Computed values

crystal, symmetry, system, functional, remark, result
LaAl3Si, No. 107, -, LAK, -, density of states within about 0.4 eV of the Fermi level 0.406 states/eV per atom
Ta2WSi2, P4/mbm, -, MACE-MPA-0 (machine-learned potential), -, lowest optical phonon at the zone centre (negative if imaginary) 90.39 cm⁻¹
SrZn2Al6, No. 123, "strontium-site lanthanum (La_Sr), 1 out of 4", r2SCAN meta-GGA, doubtful, density of states within about 0.4 eV of the Fermi level 0.391 states/eV per atom
Ta2Nb, I4/mmm, "(100) surface, 8.2 Å film", GGA-PBEsol, -, density of states within about 0.2 eV of the Fermi level 0.910 states/eV per atom
LuScCu2O2SeS, No. 44, -, GGA-PBEsol, -, hole mass (harmonic mean over directions) 0.584 m_e
YHf4Co5, No. 123, -, MACE-MPA-0 (machine-learned potential), -, formation energy -0.35 eV/atom
SrCaRhAgN, No. 47, -, MACE-MPA-0 (machine-learned potential), -, bulk modulus 54 GPa
LaLu3Al4O12, No. 229, -, r2SCAN meta-GGA, -, mean electron effective mass 0.49 m_e
SiSn, No. 10, "neutral silicon-on-tin antisite defect (Si_Sn) (next to 4 Sn), Sn-rich limit, 24-atom supercell", r2SCAN meta-GGA, -, formation energy -0.52 eV
AgNCO, No. 11, "nitrogen-site germanium (Ge_N), 1 out of 8", r²SCANh, -, calculated widest gap near the Fermi level 1.579 eV; calculated gap between filled and empty levels 1.303 eV; net spin moment of the cell 1 μB; largest spin moment on one atom 0.086 μB
Hf2TaIr, No. 123, -, GGA-PBEsol, -, calculated band gap 0.00 eV
Ta2CSi, No. 194, "neutral tantalum interstitial (Ta_i), vs. pure elements, 32 atoms/cell", OFR2, doubtful: it includes the strain energy of another functional's geometry, formation energy 2.55 eV